DFT results

At the PBE+D3(BJ) level, a sheet of ordered Hf0.8Zr0.2Se2 (#12) (2 layers thick) shows an electron affinity (EA) of 5.08 eV.
At the LDA level, a (11-20)-oriented surface of tin cadmium telluride (SnCdTe2) (#166) (4.4 Å thick) shows an electron affinity (EA) of 4.38 eV.
At the PBEsol level, a (11-20)-oriented surface of EuZn2PAs (#156) (4.1 Å thick) shows an electron affinity (EA) of 3.15 eV.
According to PBE, a sheet of WSSe (remark: doubtful) has an electron affinity (EA) of 4.06 eV.